Computed values

When PdGe2 in #58 is calculated with r²SCAN (remark: metallic, and in good metals electrons carry most of the heat), the electronic thermal conductivity LσT at 300 K (Wiedemann–Franz) is 37 W/m·K, the B/G is 2.37, the longitudinal wave speed cL is 4.71 km/s, the shear wave velocity is 2.45 km/s, the Debye sound velocity vD is 2.74 km/s, the Debye temperature is 314 K and the κ_min is 0.79 W/m·K.

We ran r²SCAN on SrAl4S7 in Pmn21 and found that its shear modulus is 13.5 GPa, its elastic modulus (E) is 33.2 GPa, its Poisson's ratio is 0.23, its mass density is 2.51 g/cc, its bulk modulus under hydrostatic loading is 20.1 GPa and its elastic anisotropy index Aᵁ is 1.1.